| Crystal | Symmetry | System | Theory | Result |
|---|---|---|---|---|
| GaBP2 | P3m1 | +2% uniaxial strain along [1-100] | DFT (r2SCAN) | min. optical phonon freq. at Γ (imag. as negative) 128.7 cm-1; κ_l,avg (300 K) 46.72 W m-1 K-1; lattice contribution to the thermal conductivity normal to the c axis at room temperature 47.97 W m-1 K-1; phonon thermal conductivity along the c-axis at room temperature 44.21 W m-1 K-1; mean phonon thermal conductivity κ_ph at room temperature, excluding phonon-isotope scattering 49.96 W m-1 K-1 |
| Bi4O4Se3 | Amm2, orthorhombic | - | hybrid DFT (HSE06) | min. optical phonon freq. at Γ (imag. as negative) -35.18 cm-1 |
| Bi2Sb2S3Te3 | R-3m | - | rVV10 | min. optical phonon freq. at Γ (imag. as negative) 18.02 cm-1 |
| Ni5V | C2/m, monoclinic | +1.5% uniaxial strain along [001], other dimensions held | DFT (PBEsol) | min. optical phonon freq. at Γ (imag. as negative) 179.6 cm-1 |